bare W(110) slab, reaction Hf(NEtMe)4 → Hf(NEtMe)3* + NEtMe* (Hf(NEtMe)4 = tetrakis(ethylmethylamido)hafnium) at a full inhibitor layer of bis(dimethylamino)dimethylsilane (bound by SiMe2(NMe2)2 → SiC4H12N* + C2H6N*; 1.3 per nm²), 1.48 nm² slab cell, gas phase at 10 Pa | transition-state theory on optB88-vdW//r²SCAN+rVV10 (remark: not checked against measurements; an unconfirmed saddle; the inhibitors move aside, over an unknown barrier; the product can fall back, so it assumes a further step that takes 1 s; the top may be a constrained point on the way into the layer; with estimated vibrations) | log10 of the net rate per site in s⁻¹, ignoring competing reactions (150 °C) -35.5 | log10 of the net rate per site in s⁻¹, ignoring competing reactions (250 °C) -32.7 | log10 of the net rate per site in s⁻¹, ignoring competing reactions (350 °C) -30.7
α-cristobalite SiO2(101) with 4.9 single silanols per nm², reaction O-SiHCl2* + H2O → O-SiHCl(OH)* + HCl (co-reactant's ligand exchange; following O-H* + SiHCl3 → O-SiHCl2* + HCl; the grafted Si is bonded to one O of the surface), 1.63 nm² cell | rev-vdW-DF2//r²SCAN+rVV10 (remark: r2SCAN+rVV10 missed its lab check on barriers; the saddle covers only part of the step) | activation barrier (from the adsorbed state) 0.52 eV | transition-state energy (relative to the separated reactants) -0.12 eV | reverse barrier (from the adsorbed products) 0.58 eV
NO adsorbed on Si-terminated ZrSi2(021) (axes c < a < b) | optB88-vdW//rev-vdW-DF2 (remark: the same calculation in rev-vdW-DF2 missed its lab check on binding energies; the surface itself rearranges) | harmonic free energy of adsorption at 10 Pa (200 °C) -1.73 eV | harmonic free energy of adsorption at 10 Pa (300 °C) -1.47 eV | harmonic free energy of adsorption at 10 Pa (400 °C) -1.21 eV
pristine W(110) compared to a-TiO2 with a surface OH density of 4.1 per nm², initial uptake of TiCl4 with no inhibitor, precursor gas at 10 Pa | transition-state theory on optB88-vdW//r²SCAN+rVV10 (no better than guessing on published processes) (remark: r2SCAN+rVV10 missed its lab check on sticking probabilities; first steps on ideal surfaces, not a film's selectivity; one patch of a glass that a learned potential made; this approach missed its lab check on selectivity; uptake on TiO2 may be too high; uptake on W(110) may be too high) | log10 of the uptake rate on W(110) over that on TiO2 (150 °C) 0.0 | log10 of the uptake rate on W(110) over that on TiO2 (250 °C) 0.0 | log10 of the uptake rate on W(110) over that on TiO2 (350 °C) 0.0